Calculated properties

HSE06 predicts that GeAsTe<sub>2</sub>I (#156) has a computed lowest direct bandgap of 0.97 eV.